| crystal | space group | system | method | DOS near E_F (about ±0.4 eV) [states/eV per atom] |
|---|---|---|---|---|
| Sn3Pb3P8 | P-6 | under 1 GPa | DFT-LDA | 0.503 |